Relaxed structures from a DFT study of the reaction O-H* + O-Zr(C5H5)(NMe2)2* → (O)2Zr(C5H5)(NMe2)* + HNMe2 (later ligand exchange; following O-H* + ZrCp(NMe2)3 → O-Zr(C5H5)(NMe2)2* + HNMe2; the grafted Zr is bonded to two O of the surface) on hydroxylated monoclinic HfO2(-111), with 2.3 terminal OH and 2.3 bridging OH per nm²

They can include metastable forms and reference structures, such as a clean host or a free molecule. Learned potentials proposed many of the starting structures, and made any amorphous part.

A slab (C9H28Hf36N2O78Zr), relaxed in r2SCAN+rVV10 with the first 45 atoms held:
154
Lattice="11.8704 0 0 -4.9449 11.0328 0 0 0 27.5" pbc="T T F"
H 5.751 0.775 6.004
H 0.148 4.439 6
H 6.411 8.122 6.001
O 6.536 0.742 6.556
O 0.933 4.409 6.553
O 7.196 8.091 6.554
H 7.313 2.317 6.789
H 1.708 5.995 6.787
H -3.897 9.674 6.787
O 7.827 3.063 7.194
O 2.221 6.74 7.193
O -3.384 10.418 7.194
O 10.59 0.437 7.717
O 4.985 4.115 7.717
O -0.62 7.793 7.717
O 4.18 0.523 7.891
O -1.425 4.201 7.891
O 4.84 7.878 7.891
O 1.743 1.992 8.309
Hf 9.5 2.307 8.263
O 8.008 5.67 8.308
Hf 3.895 5.984 8.263
O 2.403 9.348 8.307
Hf -1.71 9.662 8.263
Hf 6.26 0.164 8.485
O 8.253 0.694 8.528
Hf 3.756 2.563 8.468
Hf 0.655 3.841 8.484
O 2.648 4.372 8.528
Hf -1.849 6.241 8.467
Hf 6.92 7.519 8.484
O -2.957 8.05 8.527
Hf 4.416 9.918 8.467
Hf 0.508 0.409 8.787
Hf 6.774 4.087 8.787
Hf 1.168 7.764 8.787
O 5.817 2.115 9.188
O 0.213 5.793 9.187
O 6.478 9.47 9.187
O -0.555 2.245 9.378
O 5.71 5.923 9.378
O 0.105 9.6 9.378
O 8.502 3.201 9.728
O 2.897 6.879 9.728
O -2.708 10.556 9.728
O 3.696 2.749 10.432
O -1.907 6.444 10.435
O 4.358 10.119 10.433
O 6.606 0.145 10.794
O 1.008 3.82 10.786
O 7.277 7.503 10.791
O 0.206 0.295 10.937
O 6.473 3.978 10.936
O 0.865 7.662 10.945
Hf 5.495 1.969 11.289
Hf -0.115 5.659 11.298
Hf 6.152 9.334 11.294
Hf -0.269 2.271 11.535
Hf 5.997 5.956 11.541
O 4.227 0.409 11.641
O -1.38 4.089 11.613
O 4.886 7.771 11.615
Hf 0.385 9.637 11.612
O 9.623 1.682 11.665
Hf 8.512 3.492 11.749
O 4.018 5.363 11.665
Hf 2.901 7.183 11.745
O -1.587 9.028 11.682
Hf -2.686 10.837 11.758
Hf 8.357 0.122 11.98
Hf 2.759 3.802 11.965
Hf -2.841 7.463 11.989
O 1.776 1.773 12.357
O 8.041 5.47 12.358
O 2.426 9.161 12.358
O 7.23 1.949 12.505
O 1.631 5.638 12.492
O -3.97 9.307 12.508
O 4.568 3.016 12.827
O 5.212 10.372 12.836
O -1.05 6.672 12.854
O -0.28 2.527 13.562
O 5.986 6.203 13.57
O 0.34 9.855 13.655
O 8.802 3.505 13.908
O 3.203 7.2 13.905
O 2.419 3.68 14.036
O -2.387 10.844 13.995
O -3.157 7.339 14.094
O 3.091 11.022 14.079
Hf 1.465 1.673 14.483
Hf 7.735 5.349 14.498
Hf 2.101 9.04 14.5
O 6.244 8.742 14.69
O 5.6 1.403 14.828
Hf 7.594 1.922 14.812
Hf 4.508 3.244 14.775
O -0.005 5.057 14.756
Hf 1.997 5.599 14.775
Hf -1.102 6.863 14.838
Hf -3.65 9.27 14.785
Hf 5.141 10.562 14.799
O 0.232 0.085 15.014
Hf -1.262 3.448 15.023
O 6.523 3.777 15.004
Hf 4.996 7.152 15.02
O 0.916 7.428 15.008
Hf -0.626 10.89 15.255
O 9.676 1.563 15.405
O 4.063 5.255 15.395
O 3.259 1.754 15.469
O -2.355 5.302 15.554
O -1.543 8.866 15.561
O 3.932 9.013 15.568
O 0.423 2.699 16.084
O 6.679 6.393 16.093
O 1.189 10.066 16.097
H 0.95 3.449 16.472
H 7.193 7.138 16.487
H 1.71 10.805 16.501
O 1.736 4.958 16.7
O -3.826 8.677 16.704
O 7.384 1.36 16.76
H -0.262 6.105 16.907
H 8.213 1.32 17.244
H 2.527 4.93 17.244
H 1.723 0.66 17.356
N -1.242 10.882 17.545
H 2.973 1.847 17.719
C -0.647 6.73 17.704
Zr -2.209 8.839 17.803
C 2.648 0.822 17.916
H 1.034 8.152 17.963
H 6.737 9.781 18.123
H 5.245 1.131 18.268
H -2.537 5.702 18.291
C 0.13 7.713 18.357
H 0.678 10.441 18.353
C 4.825 0.136 18.462
C -1.761 6.418 18.524
H 2.408 0.73 18.978
C 7.078 10.031 19.126
H 0.094 0.092 19.251
N -3.444 9.535 19.35
H 4.476 0.122 19.503
C -0.492 8.001 19.586
C -1.66 7.203 19.691
H 6.38 9.592 19.853
H -0.145 8.72 20.312
H -2.365 7.206 20.506
C -3.106 9.79 20.737
H -2.084 9.499 20.973
H -3.204 10.86 20.981
H -3.783 9.254 21.421

A slab (C9H28Hf36N2O78Zr), relaxed in r2SCAN+rVV10 with the first 45 atoms held:
154
Lattice="11.8704 0 0 -4.9449 11.0328 0 0 0 27.5" pbc="T T F"
H 5.751 0.775 6.004
H 0.148 4.439 6
H 6.411 8.122 6.001
O 6.536 0.742 6.556
O 0.933 4.409 6.553
O 7.196 8.091 6.554
H 7.313 2.317 6.789
H 1.708 5.995 6.787
H -3.897 9.674 6.787
O 7.827 3.063 7.194
O 2.221 6.74 7.193
O -3.384 10.418 7.194
O 10.59 0.437 7.717
O 4.985 4.115 7.717
O -0.62 7.793 7.717
O 4.18 0.523 7.891
O -1.425 4.201 7.891
O 4.84 7.878 7.891
O 1.743 1.992 8.309
Hf 9.5 2.307 8.263
O 8.008 5.67 8.308
Hf 3.895 5.984 8.263
O 2.403 9.348 8.307
Hf -1.71 9.662 8.263
Hf 6.26 0.164 8.485
O 8.253 0.694 8.528
Hf 3.756 2.563 8.468
Hf 0.655 3.841 8.484
O 2.648 4.372 8.528
Hf -1.849 6.241 8.467
Hf 6.92 7.519 8.484
O -2.957 8.05 8.527
Hf 4.416 9.918 8.467
Hf 0.508 0.409 8.787
Hf 6.774 4.087 8.787
Hf 1.168 7.764 8.787
O 5.817 2.115 9.188
O 0.213 5.793 9.187
O 6.478 9.47 9.187
O -0.555 2.245 9.378
O 5.71 5.923 9.378
O 0.105 9.6 9.378
O 8.502 3.201 9.728
O 2.897 6.879 9.728
O -2.708 10.556 9.728
O 3.703 2.768 10.43
O -1.907 6.439 10.43
O 4.362 10.126 10.441
O 6.619 0.146 10.793
O 1.007 3.829 10.782
O 7.27 7.516 10.793
O 0.199 0.289 10.941
O 6.471 3.983 10.949
O 0.865 7.656 10.936
Hf 5.501 1.977 11.291
Hf -0.111 5.652 11.289
Hf 6.142 9.334 11.297
Hf -0.273 2.274 11.538
Hf 0.389 9.63 11.54
O 4.223 0.413 11.598
O -1.383 4.091 11.613
Hf 6 5.964 11.598
O 4.885 7.765 11.608
O 9.626 1.674 11.692
O 4.029 5.359 11.699
O -1.599 9.04 11.673
Hf -2.696 10.854 11.74
Hf 8.505 3.508 11.762
Hf 2.919 7.176 11.758
Hf 8.365 0.114 12
Hf 2.758 3.794 11.97
Hf -2.852 7.46 11.974
O 1.771 1.791 12.329
O 8.036 5.487 12.358
O 2.429 9.148 12.355
O 7.236 1.955 12.506
O 1.641 5.635 12.493
O -3.993 9.303 12.541
O 4.545 2.991 12.834
O -1.049 6.699 12.82
O 5.204 10.298 12.892
O -0.284 2.525 13.556
O 6 6.268 13.635
O 0.375 9.891 13.568
O 8.789 3.533 13.928
O 3.198 7.212 13.948
O -2.386 10.885 13.898
O 2.397 3.635 14.054
O -3.156 7.358 14.079
O 3.077 11.028 14.089
Hf 1.472 1.695 14.483
Hf 2.128 9.031 14.497
O -0.017 5.057 14.632
Hf 7.697 5.407 14.568
O 5.604 1.386 14.735
Hf -3.601 9.302 14.722
Hf 7.59 1.942 14.802
Hf 4.485 3.199 14.79
Hf 1.981 5.599 14.751
Hf -1.097 6.874 14.779
O 0.253 0.106 14.904
Hf 5.139 10.589 14.858
Hf -1.264 3.479 15.002
O 6.493 3.773 15.034
O 0.893 7.445 15
Hf -0.587 10.834 15.028
O 6.29 8.789 15.091
Hf 4.968 7.133 15.223
O 4.019 5.189 15.294
O 9.66 1.581 15.405
O -1.543 8.932 15.4
O 3.89 9.044 15.547
O 3.26 1.657 15.569
O -2.303 5.344 15.577
O 0.404 2.706 16.077
O 6.855 6.441 16.107
O 1.071 10.068 16.108
H 0.903 3.478 16.462
H 1.592 10.816 16.498
O 7.308 1.363 16.744
O 1.556 5.034 16.675
O -3.625 8.981 16.829
H 6.527 10.696 17.027
H -2.688 8.926 17.053
H 8.114 1.316 17.267
H 2.214 5.058 17.371
H 5.58 4.964 17.516
N 4.747 6.91 17.509
H 4.773 10.747 17.484
H 3.842 4.979 17.653
H 2.642 7.163 17.724
Zr 6.895 7.683 17.828
H -2.339 5.867 17.897
H 3.598 8.638 17.894
C 5.816 10.633 17.855
C 4.749 5.508 17.959
C 3.585 7.575 18.112
H 10.95 0.496 18.464
N 5.989 9.416 18.606
C 8.882 6.267 18.662
H 7.331 4.691 18.818
H 4.81 5.446 19.051
C 7.703 5.654 19.13
H 3.573 7.434 19.201
H -2.065 8.233 19.166
C -2.861 7.517 19.312
H 4.275 9.852 19.775
C 5.329 9.554 19.888
C 7.095 6.531 20.065
C 7.915 7.677 20.184
H 5.336 8.62 20.45
H 5.814 10.328 20.504
H 6.184 6.343 20.614
H 7.723 8.538 20.805

A slab (C9H28Hf36N2O78Zr), relaxed in r2SCAN+rVV10 with the first 45 atoms held:
154
Lattice="11.8704 0 0 -4.9449 11.0328 0 0 0 27.5" pbc="T T F"
H 5.751 0.775 6.004
H 0.148 4.439 6
H 6.411 8.122 6.001
O 6.536 0.742 6.556
O 0.933 4.409 6.553
O 7.196 8.091 6.554
H 7.313 2.317 6.789
H 1.708 5.995 6.787
H -3.897 9.674 6.787
O 7.827 3.063 7.194
O 2.221 6.74 7.193
O -3.384 10.418 7.194
O 10.59 0.437 7.717
O 4.985 4.115 7.717
O -0.62 7.793 7.717
O 4.18 0.523 7.891
O -1.425 4.201 7.891
O 4.84 7.878 7.891
O 1.743 1.992 8.309
Hf 9.5 2.307 8.263
O 8.008 5.67 8.308
Hf 3.895 5.984 8.263
O 2.403 9.348 8.307
Hf -1.71 9.662 8.263
Hf 6.26 0.164 8.485
O 8.253 0.694 8.528
Hf 3.756 2.563 8.468
Hf 0.655 3.841 8.484
O 2.648 4.372 8.528
Hf -1.849 6.241 8.467
Hf 6.92 7.519 8.484
O -2.957 8.05 8.527
Hf 4.416 9.918 8.467
Hf 0.508 0.409 8.787
Hf 6.774 4.087 8.787
Hf 1.168 7.764 8.787
O 5.817 2.115 9.188
O 0.213 5.793 9.187
O 6.478 9.47 9.187
O -0.555 2.245 9.378
O 5.71 5.923 9.378
O 0.105 9.6 9.378
O 8.502 3.201 9.728
O 2.897 6.879 9.728
O -2.708 10.556 9.728
O 3.703 2.769 10.429
O -1.907 6.44 10.43
O 4.363 10.127 10.441
O 6.62 0.146 10.793
O 1.007 3.829 10.781
O 7.271 7.516 10.793
O 0.2 0.289 10.942
O 6.471 3.983 10.948
O 0.865 7.656 10.935
Hf 5.501 1.978 11.291
Hf -0.111 5.652 11.289
Hf 6.142 9.334 11.298
Hf -0.273 2.274 11.538
Hf 0.389 9.63 11.54
O 4.223 0.414 11.597
O -1.383 4.091 11.611
Hf 6 5.965 11.598
O 4.884 7.765 11.605
O 9.626 1.673 11.693
O 4.03 5.359 11.7
O -1.599 9.04 11.674
Hf -2.696 10.855 11.74
Hf 8.505 3.509 11.762
Hf 2.919 7.176 11.757
Hf 8.365 0.114 12.002
Hf 2.758 3.794 11.969
Hf -2.853 7.46 11.974
O 1.771 1.791 12.329
O 8.036 5.488 12.357
O 2.429 9.148 12.354
O 7.236 1.955 12.506
O 1.641 5.635 12.492
O -3.993 9.303 12.542
O 4.545 2.992 12.833
O -1.05 6.699 12.82
O 5.204 10.294 12.895
O -0.282 2.53 13.555
O 6.002 6.273 13.635
O 0.376 9.893 13.567
O 8.79 3.535 13.928
O 3.198 7.211 13.947
O -2.384 10.886 13.898
O 2.397 3.636 14.053
O -3.156 7.359 14.079
O 3.076 11.029 14.089
Hf 1.472 1.696 14.481
Hf 2.128 9.031 14.496
O -0.017 5.058 14.633
Hf 7.696 5.409 14.569
O 5.604 1.387 14.733
Hf -3.599 9.304 14.721
Hf 7.591 1.944 14.801
Hf 4.485 3.201 14.789
Hf 1.981 5.599 14.75
Hf -1.097 6.875 14.779
O 0.252 0.107 14.894
Hf 5.139 10.59 14.862
Hf -1.264 3.48 15.002
O 6.493 3.775 15.032
O 0.893 7.446 15
Hf -0.586 10.836 15.027
O 6.292 8.792 15.113
Hf 4.966 7.134 15.224
O 4.02 5.19 15.294
O 9.66 1.582 15.403
O -1.542 8.933 15.397
O 3.889 9.043 15.543
O 3.261 1.658 15.568
O -2.303 5.345 15.577
O 0.404 2.705 16.076
O 6.856 6.442 16.109
O 1.07 10.068 16.107
H 0.904 3.477 16.462
H 1.591 10.816 16.498
O 7.308 1.366 16.743
O 1.558 5.031 16.674
O -3.618 9.003 16.831
H 6.512 10.71 17.011
H -2.681 8.943 17.055
H 8.111 1.321 17.269
H 2.223 5.05 17.364
H 5.58 4.97 17.511
N 4.746 6.916 17.504
H 4.752 10.747 17.455
H 3.843 4.986 17.664
H 2.641 7.158 17.736
Zr 6.892 7.705 17.817
C 5.795 10.645 17.833
H -2.346 5.886 17.904
H 3.589 8.64 17.884
C 4.752 5.516 17.959
C 3.585 7.579 18.112
H 10.917 0.515 18.436
N 5.977 9.436 18.594
C 8.873 6.293 18.664
H 7.319 4.721 18.826
H 4.822 5.457 19.051
C 7.692 5.685 19.133
H 3.584 7.449 19.202
H -2.071 8.26 19.161
C -2.869 7.546 19.308
H 4.257 9.859 19.76
C 5.316 9.582 19.875
C 7.083 6.568 20.061
C 7.904 7.713 20.176
H 5.341 8.657 20.451
H 5.788 10.373 20.479
H 6.17 6.385 20.608
H 7.712 8.578 20.789

A slab (C9H28Hf36N2O78Zr), relaxed in r2SCAN+rVV10 with the first 45 atoms held:
154
Lattice="11.8704 0 0 -4.9449 11.0328 0 0 0 27.5" pbc="T T F"
H 5.751 0.775 6.004
H 0.148 4.439 6
H 6.411 8.122 6.001
O 6.536 0.742 6.556
O 0.933 4.409 6.553
O 7.196 8.091 6.554
H 7.313 2.317 6.789
H 1.708 5.995 6.787
H -3.897 9.674 6.787
O 7.827 3.063 7.194
O 2.221 6.74 7.193
O -3.384 10.418 7.194
O 10.59 0.437 7.717
O 4.985 4.115 7.717
O -0.62 7.793 7.717
O 4.18 0.523 7.891
O -1.425 4.201 7.891
O 4.84 7.878 7.891
O 1.743 1.992 8.309
Hf 9.5 2.307 8.263
O 8.008 5.67 8.308
Hf 3.895 5.984 8.263
O 2.403 9.348 8.307
Hf -1.71 9.662 8.263
Hf 6.26 0.164 8.485
O 8.253 0.694 8.528
Hf 3.756 2.563 8.468
Hf 0.655 3.841 8.484
O 2.648 4.372 8.528
Hf -1.849 6.241 8.467
Hf 6.92 7.519 8.484
O -2.957 8.05 8.527
Hf 4.416 9.918 8.467
Hf 0.508 0.409 8.787
Hf 6.774 4.087 8.787
Hf 1.168 7.764 8.787
O 5.817 2.116 9.188
O 0.213 5.793 9.187
O 6.478 9.47 9.187
O -0.556 2.245 9.378
O 5.71 5.923 9.378
O 0.104 9.6 9.378
O 8.502 3.201 9.728
O 2.897 6.879 9.728
O -2.708 10.556 9.728
O 3.696 2.753 10.43
O -1.908 6.453 10.44
O 4.36 10.117 10.432
O 6.606 0.144 10.789
O 1.007 3.823 10.79
O 7.285 7.504 10.802
O 0.207 0.293 10.938
O 6.475 3.981 10.936
O 0.866 7.663 10.949
Hf 5.495 1.97 11.286
Hf -0.13 5.67 11.321
Hf 6.159 9.328 11.292
Hf -0.269 2.275 11.531
Hf 6.001 5.962 11.536
O 4.225 0.412 11.632
O -1.385 4.084 11.601
O 4.883 7.773 11.608
Hf 0.384 9.638 11.609
O 9.623 1.679 11.664
Hf 8.512 3.49 11.747
O 4.018 5.366 11.663
Hf 2.9 7.182 11.743
O -1.582 9.03 11.692
Hf -2.686 10.838 11.752
Hf 8.359 0.121 11.972
Hf 2.757 3.805 11.96
Hf -2.813 7.45 12.024
O 1.776 1.776 12.349
O 8.041 5.469 12.364
O 2.421 9.164 12.358
O 7.225 1.945 12.502
O 1.631 5.637 12.501
O -3.963 9.306 12.517
O 4.566 3.014 12.825
O 5.208 10.366 12.832
O -1.061 6.638 12.89
O -0.274 2.548 13.559
O 5.987 6.218 13.564
O 0.338 9.88 13.655
O 8.801 3.486 13.895
O 3.206 7.206 13.898
O 2.421 3.68 14.036
O -2.381 10.863 13.985
O -3.152 7.343 14.142
O 3.094 11.029 14.075
Hf 1.47 1.686 14.473
Hf 7.731 5.347 14.486
Hf 2.1 9.045 14.489
O 6.244 8.751 14.694
O 5.599 1.415 14.825
Hf 7.594 1.926 14.799
Hf 4.507 3.251 14.77
O 0.003 5.051 14.822
Hf 1.99 5.604 14.766
Hf -3.653 9.296 14.763
Hf 5.138 10.565 14.792
O 0.226 0.104 14.978
Hf -1.265 3.441 15.03
O 6.519 3.782 15.001
Hf -1.107 6.838 14.977
Hf 4.992 7.16 15.009
O 0.923 7.436 14.989
Hf -0.629 10.906 15.239
O 9.677 1.563 15.415
O 4.074 5.262 15.383
O 3.26 1.759 15.493
O 9.484 5.25 15.537
O -1.545 8.912 15.579
O 3.926 9.017 15.566
O 0.432 2.683 16.088
O 6.673 6.404 16.1
O 1.187 10.095 16.088
H 0.972 3.429 16.46
H 7.182 7.157 16.472
H 1.714 10.832 16.49
O 1.814 4.937 16.705
O -3.849 8.8 16.708
O 7.385 1.369 16.756
H 2.667 4.863 17.142
H 8.224 1.325 17.222
N -0.942 6.911 17.334
H 0.405 8.565 17.347
H 1.645 0.523 17.394
H 1.173 7.01 17.52
H -0.287 4.931 17.645
N -1.297 10.819 17.579
H 2.857 1.762 17.695
Zr -2.182 8.736 17.709
C 0.285 7.578 17.807
C 2.572 0.736 17.935
H -2.04 5.188 17.859
C -1.054 5.618 18.018
H 5.277 1.084 18.053
C 4.806 0.161 18.414
H 0.625 10.419 18.413
H 0.298 7.671 18.901
H 2.358 0.693 19.007
H 6.829 7.904 18.956
H -0.884 5.723 19.096
H 4.495 0.338 19.45
C 7.776 8.163 19.401
H 8.79 6.201 19.554
H -4.237 10.365 19.578
C -3.046 7.27 19.683
C -3.659 9.464 19.708
C -1.96 8.02 20.2
C -2.337 9.376 20.213
H -1.023 7.62 20.556
H -1.737 10.195 20.576

A slab (C7H21Hf36NO78Zr), relaxed in r2SCAN+rVV10 with the first 45 atoms held:
144
Lattice="11.8704 0 0 -4.9449 11.0328 0 0 0 27.5" pbc="T T F"
H 5.751 0.775 6.004
H 0.148 4.439 6
H 6.411 8.122 6.001
O 6.536 0.742 6.556
O 0.933 4.409 6.553
O 7.196 8.091 6.554
H 7.313 2.317 6.789
H 1.708 5.995 6.787
H -3.897 9.674 6.787
O 7.827 3.063 7.194
O 2.221 6.74 7.193
O -3.384 10.418 7.194
O 10.59 0.437 7.717
O 4.985 4.115 7.717
O -0.62 7.793 7.717
O 4.18 0.523 7.891
O -1.425 4.201 7.891
O 4.84 7.878 7.891
O 1.743 1.992 8.309
Hf 9.5 2.307 8.263
O 8.008 5.67 8.308
Hf 3.895 5.984 8.263
O 2.403 9.348 8.307
Hf -1.71 9.662 8.263
Hf 6.26 0.164 8.485
O 8.253 0.694 8.528
Hf 3.756 2.563 8.468
Hf 0.655 3.841 8.484
O 2.648 4.372 8.528
Hf -1.849 6.241 8.467
Hf 6.92 7.519 8.484
O -2.957 8.05 8.527
Hf 4.416 9.918 8.467
Hf 0.508 0.409 8.787
Hf 6.774 4.087 8.787
Hf 1.168 7.764 8.787
O 5.817 2.116 9.188
O 0.213 5.793 9.187
O 6.478 9.47 9.187
O -0.556 2.245 9.378
O 5.71 5.923 9.378
O 0.104 9.6 9.378
O 8.502 3.201 9.728
O 2.897 6.879 9.728
O -2.708 10.556 9.728
O 3.695 2.761 10.432
O -1.906 6.458 10.441
O 4.368 10.128 10.434
O 6.617 0.15 10.788
O 1.002 3.833 10.791
O 7.284 7.512 10.797
O 0.204 0.294 10.939
O 6.463 3.972 10.933
O 0.87 7.654 10.947
Hf 5.491 1.978 11.294
Hf -0.14 5.676 11.332
Hf 6.163 9.326 11.297
Hf -0.266 2.279 11.539
Hf 5.996 5.963 11.516
Hf 0.399 9.631 11.545
O 4.223 0.415 11.616
O -1.384 4.082 11.609
O 4.878 7.771 11.595
O 9.63 1.678 11.685
Hf 8.516 3.491 11.742
O 4.008 5.358 11.666
O -1.574 9.04 11.694
Hf 2.906 7.168 11.757
Hf -2.699 10.85 11.752
Hf 8.367 0.11 11.985
Hf 2.744 3.798 11.975
Hf -2.812 7.463 12.033
O 1.75 1.8 12.346
O 8.021 5.469 12.325
O 2.45 9.145 12.356
O 7.244 1.956 12.506
O 1.615 5.625 12.539
O -3.962 9.303 12.527
O 4.532 3.002 12.835
O 5.217 10.356 12.85
O -1.071 6.64 12.904
O 5.956 6.225 13.539
O -0.288 2.545 13.594
O 0.428 9.922 13.559
O 8.83 3.549 13.931
O 3.196 7.196 13.935
O -2.423 10.926 13.912
O 2.397 3.654 14.073
O -3.185 7.323 14.134
O 3.098 11.013 14.09
Hf 7.67 5.341 14.445
Hf 1.474 1.682 14.511
Hf 2.141 9.033 14.513
O 5.604 1.403 14.716
O 6.254 8.747 14.743
Hf 7.59 1.93 14.791
Hf 4.481 3.212 14.792
Hf 1.961 5.6 14.796
Hf -3.622 9.297 14.812
Hf 5.155 10.549 14.812
O -0.096 5.087 14.913
O 0.237 0.093 15.026
O 6.488 3.747 14.957
Hf -1.133 6.944 15.014
Hf 5.034 7.124 15.049
O 0.91 7.452 15.039
Hf -0.591 10.85 14.997
Hf -1.261 3.419 15.059
O -1.512 8.987 15.258
O 9.655 1.56 15.434
O 4.055 5.235 15.384
O 3.269 1.677 15.574
O 3.926 9.013 15.591
O 9.261 5.381 15.779
O 6.69 6.322 16.021
O 0.421 2.677 16.118
O 1.079 10.094 16.085
H 0.96 3.421 16.503
H 1.586 10.845 16.488
O 7.286 1.389 16.736
O 1.83 4.877 16.705
O -3.737 8.659 16.728
H 2.691 4.786 17.122
H 8.091 1.32 17.257
Zr 8.254 6.838 17.305
N -1.353 7.026 17.344
H -1.111 4.931 17.639
H 0.22 8.401 17.742
H -1.402 9.107 17.683
H 0.36 5.868 17.86
C -0.718 5.879 18.018
C -0.831 8.236 17.997
H 6.331 4.595 18.54
H 5.409 7.114 18.693
C 6.86 5.441 18.955
C 6.38 6.772 19.021
H -0.906 5.902 19.099
H -0.902 8.152 19.089
H 8.819 4.564 19.535
C 8.174 5.427 19.463
C 7.395 7.58 19.579
H 7.345 8.646 19.736
C 8.51 6.752 19.841
H -2.424 7.072 20.27

A slab (C7H21Hf36NO78Zr), relaxed in r2SCAN+rVV10 with the first 45 atoms held:
144
Lattice="11.8704 0 0 -4.9449 11.0328 0 0 0 27.5" pbc="T T F"
H 5.751 0.775 6.004
H 0.148 4.439 6
H 6.411 8.122 6.001
O 6.536 0.742 6.556
O 0.933 4.409 6.553
O 7.196 8.091 6.554
H 7.313 2.317 6.789
H 1.708 5.995 6.787
H -3.897 9.674 6.787
O 7.827 3.063 7.194
O 2.221 6.74 7.193
O -3.384 10.418 7.194
O 10.59 0.437 7.717
O 4.985 4.115 7.717
O -0.62 7.793 7.717
O 4.18 0.523 7.891
O -1.425 4.201 7.891
O 4.84 7.878 7.891
O 1.743 1.992 8.309
Hf 9.5 2.307 8.263
O 8.008 5.67 8.308
Hf 3.895 5.984 8.263
O 2.403 9.348 8.307
Hf -1.71 9.662 8.263
Hf 6.26 0.164 8.485
O 8.253 0.694 8.528
Hf 3.756 2.563 8.468
Hf 0.655 3.841 8.484
O 2.648 4.372 8.528
Hf -1.849 6.241 8.467
Hf 6.92 7.519 8.484
O -2.957 8.05 8.527
Hf 4.416 9.918 8.467
Hf 0.508 0.409 8.787
Hf 6.774 4.087 8.787
Hf 1.168 7.764 8.787
O 5.817 2.116 9.188
O 0.213 5.793 9.187
O 6.478 9.47 9.187
O -0.556 2.245 9.378
O 5.71 5.923 9.378
O 0.104 9.6 9.378
O 8.502 3.201 9.728
O 2.897 6.879 9.728
O -2.708 10.556 9.728
O 3.695 2.761 10.432
O -1.906 6.458 10.441
O 4.368 10.128 10.434
O 6.617 0.15 10.788
O 1.002 3.834 10.791
O 7.284 7.512 10.797
O 0.204 0.295 10.939
O 6.463 3.972 10.933
O 0.87 7.654 10.947
Hf 5.491 1.978 11.294
Hf -0.14 5.676 11.332
Hf 6.163 9.326 11.297
Hf -0.266 2.279 11.539
Hf 5.996 5.963 11.516
Hf 0.399 9.631 11.545
O 4.224 0.415 11.616
O -1.384 4.082 11.609
O 4.878 7.771 11.595
O 9.63 1.678 11.685
Hf 8.516 3.491 11.742
O 4.008 5.358 11.666
O -1.574 9.04 11.695
Hf 2.906 7.168 11.757
Hf -2.699 10.85 11.751
Hf 8.367 0.11 11.986
Hf 2.744 3.797 11.975
Hf -2.812 7.463 12.033
O 1.75 1.8 12.346
O 8.02 5.469 12.325
O 2.45 9.144 12.356
O 7.244 1.956 12.506
O 1.615 5.625 12.539
O -3.962 9.304 12.527
O 4.532 3.002 12.835
O 5.217 10.355 12.85
O -1.072 6.639 12.904
O 5.956 6.226 13.539
O -0.288 2.545 13.594
O 0.428 9.922 13.559
O 8.83 3.549 13.931
O 3.196 7.196 13.935
O -2.423 10.927 13.912
O 2.397 3.655 14.073
O -3.185 7.324 14.133
O 3.098 11.013 14.09
Hf 7.67 5.341 14.445
Hf 1.475 1.683 14.511
Hf 2.14 9.032 14.514
O 5.604 1.403 14.717
O 6.254 8.748 14.744
Hf 7.591 1.93 14.791
Hf 4.482 3.212 14.792
Hf 1.962 5.6 14.796
Hf -3.621 9.298 14.81
Hf 5.155 10.549 14.812
O -0.095 5.087 14.914
O 0.237 0.093 15.025
O 6.488 3.747 14.957
Hf -1.133 6.943 15.013
Hf 5.034 7.125 15.049
O 0.91 7.452 15.039
Hf -0.59 10.85 14.997
Hf -1.261 3.42 15.059
O -1.511 8.986 15.26
O 9.656 1.56 15.434
O 4.055 5.235 15.385
O 3.269 1.677 15.574
O 3.926 9.013 15.592
O 9.26 5.381 15.776
O 6.69 6.322 16.021
O 0.421 2.678 16.118
O 1.079 10.094 16.086
H 0.96 3.423 16.502
H 1.586 10.846 16.488
O 7.288 1.389 16.735
O 1.83 4.88 16.706
O -3.735 8.663 16.726
H 2.691 4.789 17.123
H 8.092 1.319 17.256
Zr 8.253 6.843 17.306
N -1.355 7.019 17.346
H -1.139 4.922 17.643
H 0.228 8.384 17.74
H -1.391 9.1 17.687
H 0.346 5.84 17.855
C -0.731 5.865 18.018
C -0.824 8.225 17.999
H 6.27 4.662 18.55
H 5.421 7.209 18.691
C 6.823 5.494 18.961
C 6.382 6.839 19.022
H -0.913 5.892 19.1
H -0.891 8.14 19.091
H 8.757 4.564 19.543
C 8.137 5.445 19.468
C 7.42 7.619 19.578
H 7.401 8.687 19.731
C 8.511 6.761 19.841
H -2.415 7.056 20.269
